Simulation summary

Calculations on MoOF4 + SiH3N(CH3)2 → MoO(N(CH3)2)F3 + SiH3F (ligand exchange, gas phase) with PW6B95-D3(BJ)//ωB97X-D3(BJ) (remark: not checked against measurements) yield an enthalpy change from reactants to products at 298 K of -79.6 kJ mol⁻¹.
With r2SCAN, we obtain for Cl on Pt's site in PtAl2 in Fm-3m (remark: not checked against measurements) a relative formation energy of Cl (most stable site = 0) under extreme Pt-rich conditions, at which a native defect forms at no energy cost of 0.00 eV, a relative formation energy of Cl (most stable site = 0) under extreme Al-rich conditions, at which a native defect forms at no energy cost of 0.00 eV and a defect formation energy relative to the lowest-energy Cl site, with chemical potentials halfway between their extremes of 0.00 eV.
With PBEsol on HSE06 geometries, we obtain for a substitutional Sb impurity at the N site (Sb_N) in gallium nitride (GaN) (charge +1, spin 1/2, about C1 symmetry, nucleus: Ga with 3 N at 1.92 to 1.94 Å and 1 Sb at 2.41 Å, 2.41 Å from the atom with the most spin) (remark: the isotropic part lacks core polarization) an A_iso(⁶⁹Ga) of -25.6 MHz and a b(⁶⁹Ga) (axial hf term, A∥ = a + 2b) of 6.03 MHz.
With r²SCAN on r²SCAN+rVV10 geometries, we obtain for reacted MoCl5 (split into Cl4Mo (on Al and Ru) and Cl (on Al and Ru)) on clean RuAl(110) (θ = 1.00 nm⁻²) (remark: other products may be lower) a surface work function in the presence of the adsorbate of 4.91 eV.